Computed values

Within HSE06 hybrid DFT, N_C–H complex near the SiO2/4H-SiC(11-20) interface (4H-SiC side, 2.4 Å from interface no. 1) (remark: one site in one model; involves a charge that breaks a bond of the interface's own; the passivant doesn't stay bonded at the defect; not checked against measurements) is found to have a binding energy of H (positive for bound) referenced to the H interstitial 6.8 Å deep in 4H-SiC, E_F at the conduction-band minimum of 4H-SiC of 0.80 eV.